Sc₃RuAg₂ (P4/mmm), in the Sc₃RuPt₂ lattice | r2SCAN | mean distance to the nearest neighbour: 2.791 Å | mean distance from the Ag site to its 14 nearest neighbours: 3.023 Å